Calculated properties

SevenNet-0 (machine-learned potential) predicts that FeCoPdAu (space group Pmmm) has an E$_{form}$ of 0.08 eV atom⁻¹.